First-principles data

According to harmonic transition-state theory on rev-vdW-DF2, the reaction Ru(Me-amd)* + O* → Ru* + CH3NC(CH3)(O)NCH3* on Ru(0001) (Me-amd: N,N'-dimethylacetamidinate) (remark: this method missed its lab check on barriers; the saddle is only one stage's, and another may be higher; DFT didn't follow the whole path) has a base-10 logarithm of the per-site forward rate constant in s⁻¹ at 200 °C and unit coverages of -13.2, a base-10 logarithm of the per-site forward rate constant in s⁻¹ at 300 °C and unit coverages of -8.8, a base-10 logarithm of the per-site forward rate constant in s⁻¹ at 400 °C and unit coverages of -5.7 and a log10 of the backward rate constant in site⁻¹ s⁻¹ at 300 °C and unit coverages of 1.0. According to harmonic transition-state theory on rev-vdW-DF2, the reaction cyclo[C(CHCH3)CHCH(O)CHCHCH]* → cyclo[C(CHCH2)CHCH(O)CHCHCH]* + H* on Mo(111) (remark: this method missed its lab check on barriers) has a log10 k_fwd (s⁻¹) at 200 °C of 11.1, a log10 k_fwd (s⁻¹) at 300 °C of 11.5, a log10 k_fwd (s⁻¹) at 400 °C of 11.7 and a log10 of the backward rate constant in site⁻¹ s⁻¹ at 300 °C and unit coverages of 6.9.